- Ga2AlP2As (space group P3m1), neutral vacancy on the Al sublattice (next to 1 As and 3 P), supercell size: 36 atoms, reference: pure elements: SevenNet-0 (machine-learned potential) defect formation enthalpy ΔHf 3.26 eV
- HfMo2N3 (space group P6_322): HSE average DOS within approximately ±0.4 eV of the Fermi level 0.333 states/eV per atom